Simulation summary

DFT (PBE) gives a (010)-oriented surface of In2Sb2SeTe5 in Cm, no. 8 (4.3 Å slab) a mean distance to the nearest neighbour of 2.741 Å, a distance between the film's outermost nuclei of 5.174 Å and a shortest distance between two atoms of 2.582 Å.
DFT (PBEsol) predicts that a (100)-oriented surface of Cd2F6Hg in Immm, no. 71 (5.8 Å slab) has a mean distance to the nearest neighbour of 2.296 Å, a distance between the film's outermost nuclei of 3.898 Å and a shortest distance between two atoms of 2.266 Å.
PBE+D3(BJ) predicts that a sheet of In4SSe3 in Pmn2_1, no. 31 (2-layer slab) has a mean distance to the nearest neighbour of 2.615 Å, a height between the outermost atoms of 13.76 Å and a mean spacing of the layers of 8.336 Å.
PBE+D3(BJ) predicts that a sheet of SnPtS2Se2 in C2/m (1 layer) has a mean distance to the nearest neighbour of 2.481 Å, a height between the outermost atoms of 3.141 Å, a lattice constant a of 3.678 Å and a lattice constant b of 6.340 Å.
DFT (PBEsol) gives a sheet of Ge3H2Sn3 (Cl substitution at the outermost H sites) a mean distance to the nearest neighbour of 2.411 Å, a height between the outermost atoms of 13.84 Å and a distance from a replaced site to the nearest atom of the rest of the film of 2.188 Å.
DFT (PBE) predicts that a (010)-oriented surface of HfN2Nb in C2/m, no. 12 (6.1 Å slab) has a mean distance to the nearest neighbour of 2.105 Å, a distance between the film's outermost nuclei of 4.612 Å and a shortest distance between two atoms of 2.007 Å.
DFT (PBEsol) gives a (010)-oriented surface of Al2CdSb4Sn in Cm, no. 8 (6.7 Å slab) a mean distance to the nearest neighbour of 2.698 Å, a distance between the film's outermost nuclei of 5.327 Å and a shortest distance between two atoms of 2.649 Å.
DFT (PBE) gives the (100) surface of Sr2CoReO6 in I4/m (11.2 Å film) (remark: not the ground state) a mean distance to the nearest neighbour of 2.001 Å, a distance between the film's outermost nuclei of 11.21 Å and a shortest distance between two atoms of 1.763 Å.
DFT (PBEsol) gives a (100)-oriented surface of NbO4Ru in Cmmm, no. 65 (9.7 Å slab) a mean distance to the nearest neighbour of 1.943 Å, a distance between the film's outermost nuclei of 8.895 Å and a shortest distance between two atoms of 1.835 Å.
DFT (PBE) gives a (11-20)-oriented surface of CdMnS2 in R3m, no. 160 (4.1 Å slab) (remark: not the ground state) a mean distance to the nearest neighbour of 2.374 Å, a distance between the film's outermost nuclei of 2.505 Å and a shortest distance between two atoms of 2.336 Å.
PBE+D3(BJ) predicts that a sheet of ZrSeTe in P-3m1 (2 layers) has a mean distance to the nearest neighbour of 2.750 Å, a height between the outermost atoms of 9.820 Å and a mean spacing of the layers of 6.537 Å.
DFT (PBE) predicts that a (11-20)-oriented surface of AlGa2N3 in P3m1, no. 156 (8.0 Å slab) has a mean distance to the nearest neighbour of 1.887 Å, a distance between the film's outermost nuclei of 6.529 Å and a shortest distance between two atoms of 1.805 Å.
DFT (PBEsol) gives a (010)-oriented surface of NbP2Ta in Imm2, no. 44 (10.0 Å slab) a mean distance to the nearest neighbour of 2.461 Å, a distance between the film's outermost nuclei of 8.409 Å and a shortest distance between two atoms of 2.376 Å.
rev-vdW-DF2 predicts that a sheet of Ni2SbTe2 in P6_3/mmc, no. 194 (layer count 1) has a mean distance to the nearest neighbour of 2.576 Å, a height between the outermost atoms of 5.198 Å and a lattice constant a of 3.865 Å.
PBE+D3(BJ) predicts that a sheet of SSeSi in P3m1, no. 156 (2-layer slab) has a mean distance to the nearest neighbour of 2.373 Å, a height between the outermost atoms of 8.651 Å and a mean spacing of the layers of 5.890 Å.
DFT (PBEsol) gives a (010)-oriented surface of AuPdSn8 in C222, no. 21 (17.4 Å slab) a mean distance to the nearest neighbour of 2.771 Å, a distance between the film's outermost nuclei of 14.28 Å and a shortest distance between two atoms of 2.723 Å.
DFT (PBE) predicts that a (10-10)-oriented surface of CoCu in P6_3/mmc, no. 194 (8.6 Å slab) has a mean distance to the nearest neighbour of 2.448 Å, a distance between the film's outermost nuclei of 7.706 Å and a shortest distance between two atoms of 2.400 Å.
DFT (PBE) gives a (110)-oriented surface of half-Heusler BiLuPt (4.7 Å slab) a mean distance to the nearest neighbour of 2.725 Å, a distance between the film's outermost nuclei of 2.869 Å and a shortest distance between two atoms of 2.639 Å.
DFT-LDA predicts that the (11-20) surface of K2ClBr in R-3m (6.6 Å film) has a mean distance to the nearest neighbour of 3.047 Å, a distance between the film's outermost nuclei of 4.540 Å and a shortest distance between two atoms of 3.012 Å.
DFT (PBE) gives a (001)-oriented surface of cubic NSc (9.0 Å slab) a mean distance to the nearest neighbour of 2.194 Å, a distance between the film's outermost nuclei of 6.677 Å and a shortest distance between two atoms of 2.184 Å.
DFT (PBEsol) gives a (11-20)-oriented surface of In2PSb in R3m, no. 160 (4.4 Å slab) a mean distance to the nearest neighbour of 2.568 Å, a distance between the film's outermost nuclei of 3.163 Å and a shortest distance between two atoms of 2.490 Å.
DFT (PBE) predicts that a (110)-oriented surface of HfSrZn2 in P4/mmm, no. 123 (4.9 Å slab) has a mean distance to the nearest neighbour of 2.849 Å, a distance between the film's outermost nuclei of 3.357 Å and a shortest distance between two atoms of 2.690 Å.
r²SCAN+D3(BJ) gives a sheet of In2SeTe in P6_3mc, no. 186 (2-layer slab) a mean distance to the nearest neighbour of 2.741 Å, a height between the outermost atoms of 14.16 Å and a mean spacing of the layers of 8.735 Å.
PBE+D3(BJ) predicts that a sheet of VS2 in P-3m1 (1 layer) has a mean distance to the nearest neighbour of 2.338 Å, a height between the outermost atoms of 2.956 Å and a lattice constant a of 3.137 Å.